Within r2SCAN meta-GGA, orthorhombic MgZn5 (Cmmm) is found to have an average Mg Bader charge of 1.58 e and an average Zn Bader charge of -0.32 e.
Within r2SCAN meta-GGA, orthorhombic Y2CuGe (Amm2) is found to have an average Y Bader charge of 1.62 e, an average Cu Bader charge of -1.42 e and an average Ge Bader charge of -1.82 e.
Within r2SCAN+rVV10, monoclinic C13H11BrN2O3S (P21) is found to have an average C Bader charge of 0.11 e, an average H Bader charge of 0.20 e, an average O Bader charge of -1.34 e, an average N Bader charge of -1.37 e, an average S Bader charge of 3.20 e and an average Br Bader charge of -0.09 e.
orthorhombic Tb2Ni2Al (Immm) was studied in r2SCAN meta-GGA, where its average Tb Bader charge equals 1.33 e, its average Ni Bader charge equals -1.50 e and its average Al Bader charge equals 0.35 e.
Within r2SCAN meta-GGA, Ba3Zn2Al4 (P-6m2) is found to have an average Ba Bader charge of 1.20 e, an average Zn Bader charge of -0.82 e and an average Al Bader charge of -0.49 e.
TiPd7Cu4 (P-3m1) was studied in r2SCAN meta-GGA, where its average Ti Bader charge equals 1.60 e, its average Pd Bader charge equals -0.34 e and its average Cu Bader charge equals 0.20 e.
Sn3GeS6 (P21/m) was studied in r2SCAN+rVV10, where its average Sn Bader charge equals 1.46 e, its average Ge Bader charge equals 0.89 e and its average S Bader charge equals -0.88 e.
rhombohedral Ce2Zn17 (R-3m) was studied in r2SCAN meta-GGA, where its average Ce Bader charge equals 1.38 e and its average Zn Bader charge equals -0.16 e.
rhombohedral BaMo2(PO4)3 (R-3c) was studied in r2SCAN+U, where its average Ba Bader charge equals 1.72 e, its average Mo Bader charge equals 2.33 e, its average P Bader charge equals 3.90 e and its average O Bader charge equals -1.51 e.
monoclinic TaAl (P21/m) was studied in r2SCAN meta-GGA, where its average Ta Bader charge equals -0.22 e and its average Al Bader charge equals 0.22 e.
Within r2SCAN meta-GGA, HfZrCuSi4 (Cmcm) is found to have an average Hf Bader charge of 1.45 e, an average Zr Bader charge of 1.48 e, an average Cu Bader charge of -0.28 e and an average Si Bader charge of -0.66 e.
Within r2SCAN meta-GGA, cubic Ca11Ga7 (Fm-3m) is found to have an average Ca Bader charge of 1.25 e and an average Ga Bader charge of -1.96 e.
Within r2SCAN+U, rhombohedral MnWF6 (R-3) is found to have an average Mn Bader charge of 1.70 e, an average W Bader charge of 2.78 e and an average F Bader charge of -0.75 e.
trigonal CoRhTeO6 (P-31c) was studied in r2SCAN+U, where its average Co Bader charge equals 1.53 e, its average Rh Bader charge equals 1.62 e, its average Te Bader charge equals 3.34 e and its average O Bader charge equals -1.08 e.
Within r2SCAN+U, Bi2MnSnO6 (R3) is found to have an average Bi Bader charge of 1.92 e, an average Mn Bader charge of 1.55 e, an average Sn Bader charge of 2.51 e and an average O Bader charge of -1.32 e.
Sr2Al7 (P-3m1) was studied in r2SCAN meta-GGA, where its average Sr Bader charge equals 1.24 e and its average Al Bader charge equals -0.36 e.